Simulation summary

Pm-3m Ca3PN (100) grown on I4/mmm Ca4P2O (001), coincidence cell 2 by r2SCAN+rVV10 => work of separation 1.22 J/m², shortest distance across 2.21 Å, interface dipole 0.109 eV
Pm-3m Ti3AlN(110) on F-43m BN(110) by r2SCAN+rVV10 => shortest distance across 1.93 Å, interface dipole -1.65 eV
F-43m LiZnN(110) on Imma MgB7(010) by r2SCAN+rVV10 with HSE06 band edges => valence offset (film less substrate) 0.316 eV, conduction offset (film less substrate) 0.0623 eV
Pm-3m TiIr3(100) on Fm-3m LaP(100) by r2SCAN+rVV10 (remark: this method failed a lab check: work of separation) => work of separation 2.96 J/m²
F-43m CdTe(110) on R-3m NaScO2(10-14) by r2SCAN+rVV10 with HSE06 band edges => valence offset (film less substrate) 1.43 eV, conduction offset (film less substrate) -3.07 eV
Pna21 LiB3O5 (100) on top of F-43m CuI (110) by r2SCAN+rVV10 with HSE06 band edges => valence offset (film less substrate) -4.76 eV, conduction offset (film less substrate) 1.11 eV
P63mc ZnO (11-20) on top of Immm CsS (011) by r2SCAN+rVV10 with HSE06 band edges => valence offset (film less substrate) -1.61 eV, conduction offset (film less substrate) -1.79 eV
Pna21 MgGeN2 (010) grown on P63mc GaN (11-20) by r2SCAN+rVV10 => work of separation 4.06 J/m², shortest distance across 1.89 Å, interface dipole -0.725 eV
R-3c Al2O3 (01-12) with a Fm-3m Ag (111) overlayer by r2SCAN+rVV10 with HSE06 band edges (remark: this method failed a lab check: a barrier's change between two metals on one substrate) => electron barrier 3.91 eV, hole barrier 4.28 eV; vs expt.: Ag on Al2O3: Schottky barrier for electrons 2.71 eV (film, 77 K, 2.5 nm thermally grown AlOx tunnel barrier, Fowler-Nordheim tunnelling onset)
monolayer Bi2Se3 supported on PdBi2 by r2SCAN+rVV10 with HSE06 band edges (remark: this method failed a lab check: a barrier's change between two contacts, against spectra) => hole barrier 1.77 eV
P42/mnm SnO2 (110) with a P-3m1 PdTe2 (0001) overlayer by r2SCAN+rVV10 with HSE06 band edges (remark: this method failed a lab check: a barrier's change between two metals on one substrate) => electron barrier -0.281 eV, hole barrier 3.13 eV
Nb on BP(001) by r2SCAN meta-GGA => interface energy 0.339 J/m²
P42/mnm MgF2 (101) on top of Pnma BaI2 (001) by r2SCAN+rVV10 with HSE06 band edges => valence offset (film less substrate) -4.80 eV, conduction offset (film less substrate) 0.939 eV
Pmmn RuB2 (001) grown on C2/m Ga2O3 (100) by r2SCAN+rVV10 (remark: this method failed a lab check: work of separation) => work of separation 1.61 J/m²
P3221 SiO2 (10-10) with a C2/m Nb6C5 (11-1) overlayer by r2SCAN+rVV10 with HSE06 band edges (remark: this method failed a lab check: a barrier's change between two metals on one substrate) => electron barrier 3.75 eV, hole barrier 4.11 eV
P41212 Ti5Si4 (100) grown on F-43m BAs (111)B, coincidence cell 3 by r2SCAN+rVV10 (remark: this method failed a lab check: work of separation) => work of separation 2.85 J/m²